DFT results

formula & space group & system & theory & remark & apparent carrier conc. n_Hall at 295 K (from magnitude of avg. R_H) [×10²² cm⁻³] & 295 K Hall mobility per nm of MFP [cm2/V·s] \\
\hline
tetragonal Pt5AlP & P4/mmm & after r2SCAN structural relaxation & HSE06 + Boltzmann transport with a constant mean free path & the same calculation in r2SCAN missed its lab check & 2.99 & 0.449 \\
L12 Pt3Ga & - & after r2SCAN structural relaxation & PBEsol + Boltzmann transport with a constant mean free path & the same calculation in r2SCAN missed its lab check; the lattice has imaginary phonons at 295 K in one or more functionals & 3.11 & 1.72 \\
orthorhombic RuAl6 & Cmcm & r2SCAN-relaxed structure, b < a < c & LAK + Boltzmann transport with a constant mean free path & the same calculation in r2SCAN missed its lab check; so anisotropic that a polycrystal's value can lie far from the mean & 2.36 & 1.05 \\
hexagonal CaHg3 & P63/mmc & after r2SCAN structural relaxation & r2SCAN + Boltzmann transport with a constant mean free path & this method missed its lab check & 3.86 & 1.29 \\
In4PbBi3 & I4/mcm & r2SCAN structure & r2SCAN + SOC + Boltzmann transport with a constant mean free path & the same calculation in r2SCAN missed its lab check; without dispersion, so weakly bound layers or chains may lie too far apart; so anisotropic that a polycrystal's value can lie far from the mean & 4.62 & 0.374 \\
tetragonal Li2AgSn2 & I41/amd & after r2SCAN structural relaxation & HSE06 + Boltzmann transport with a constant mean free path & the same calculation in r2SCAN missed its lab check & 0.844 & 3.31 \\
B2 AuZn & - & after r2SCAN structural relaxation & r2SCAN + SOC + Boltzmann transport with a constant mean free path & the same calculation in r2SCAN missed its lab check; the lattice has imaginary phonons at 295 K in one or more functionals & 15.9 & 0.469 \\
Li2La2Ge3 & Cmcm & r2SCAN structure, axes a < c < b & r2SCAN + SOC + Boltzmann transport with a constant mean free path & the same calculation in r2SCAN missed its lab check; so anisotropic that a polycrystal's value can lie far from the mean & 0.683 & 1.14 \\
orthorhombic rhodium diselenide (RhSe2) & Pnma & r2SCAN-relaxed structure, b < c < a & r2SCAN + SOC + Boltzmann transport with a constant mean free path & the same calculation in r2SCAN missed its lab check; it has a gap, or nearly one, in some functional, so may be no metal & 0.209 & 2.14 \\
La4CoCd & F-43m & r2SCAN structure & LAK + Boltzmann transport with a constant mean free path & the same calculation in r2SCAN missed its lab check & 0.515 & 2.63 \\
L21 ScNi2Ga & - & after r2SCAN structural relaxation & HSE06 + Boltzmann transport with a constant mean free path & the same calculation in r2SCAN missed its lab check & 6.51 & 1.12 \\
LuPtP & P-6m2 & r2SCAN structure & r2SCAN + Boltzmann transport with a constant mean free path & this method missed its lab check; the lattice has imaginary phonons at 295 K in one or more functionals & 1.95 & 1.96 \\
tetragonal LaRu4B4 & P42/n & after r2SCAN structural relaxation & r2SCAN + Boltzmann transport with a constant mean free path & this method missed its lab check & 1.30 & 2.64 \\
tetragonal Hf2Ni & I4/mcm & after r2SCAN structural relaxation & r2SCAN + Boltzmann transport with a constant mean free path & this method missed its lab check; the bands' parts of the mean Hall coefficient nearly cancel, so unequal scattering could change even its sign & 1.13 & 1.90 \\
orthorhombic CaPtSn & Pnma & r2SCAN-relaxed structure, b < a < c & HSE06 + Boltzmann transport with a constant mean free path & the same calculation in r2SCAN missed its lab check; the mean Hall coefficient's sign depends on the scattering that is assumed & 3.10 & 0.970 \\
cubic CaPd3O4 & Pm-3n & after r2SCAN structural relaxation & LAK + Boltzmann transport with a constant mean free path & the same calculation in r2SCAN missed its lab check; it has a gap, or nearly one, in some functional, so may be no metal & 0.283 & 1.66 \\
LaRh & Cmcm & r2SCAN structure, axes a < c < b & r2SCAN + Boltzmann transport with a constant mean free path & this method missed its lab check; the bands' parts of the mean Hall coefficient nearly cancel, so unequal scattering could change even its sign & 1.25 & 1.75 \\
Sr4In2N & I41/amd & r2SCAN structure & r2SCAN + Boltzmann transport with a constant mean free path & this method missed its lab check; so anisotropic that a polycrystal's value can lie far from the mean & 0.374 & 4.09 \\
orthorhombic Ti3B4 & Immm & structure optimized with r2SCAN, axes chosen so that c > b > a & PBEsol + Boltzmann transport with a constant mean free path & the same calculation in r2SCAN missed its lab check; so anisotropic that a polycrystal's value can lie far from the mean & 5.61 & 0.803 \\
orthorhombic NaBa2O & Cmme & r2SCAN cell and atomic positions, with b > c > a & LAK + Boltzmann transport with a constant mean free path & the same calculation in r2SCAN missed its lab check; without dispersion, so weakly bound layers or chains may lie too far apart & 5.38 & 0.294 \\
hexagonal Mg3Au & P63/mmc & after r2SCAN structural relaxation & HSE06 + Boltzmann transport with a constant mean free path & the same calculation in r2SCAN missed its lab check & 2.50 & 1.70 \\
hexagonal InTaS2 & P-6m2 & after r2SCAN structural relaxation & HSE06 + Boltzmann transport with a constant mean free path & the same calculation in r2SCAN missed its lab check; so anisotropic that a polycrystal's value can lie far from the mean & 1.35 & 2.16 \\
orthorhombic ScPtGa & Pnma & r2SCAN-relaxed structure, b < a < c & r2SCAN + Boltzmann transport with a constant mean free path & this method missed its lab check; the bands' parts of the mean Hall coefficient nearly cancel, so unequal scattering could change even its sign; so anisotropic that a polycrystal's value can lie far from the mean & 7.96 & 0.579 \\
orthorhombic Zr2Al3 & Fdd2 & r2SCAN-relaxed structure, c < a < b & LAK + Boltzmann transport with a constant mean free path & the same calculation in r2SCAN missed its lab check; so anisotropic that a polycrystal's value can lie far from the mean & 1.40 & 2.27 \\